Simulation summary

Task: estimate the RPBE//rev-vdW-DF2 result for the reaction AlClF* → AlF* + Cl* on Al-terminated Al3Ta(110).
Answer: forward activation barrier from the adsorbed reactant 0.81 eV

Q: What does r2SCAN+rVV10 give for the band of the symmetric N-H stretch of weakly hydrogen-bonded NH2 bonded to Si (4 modes per cell) at the reacting site before the step N-H* + Hf(MeCp)2Me(OMe) → N-Hf(MeCp)2(OMe)* + CH4 on (0001) surface of β-Si3N4 bearing 6.0 NH2 and 6.0 NH per square nanometer (1.5 nm² surface cell) (remark: such values missed their lab check in r2SCAN+rVV10)?
A: The mean harmonic wavenumber weighted by IR intensity is 3498 cm^-1 and the harmonic wavenumber after deuteration (H → D) is 2529 cm^-1.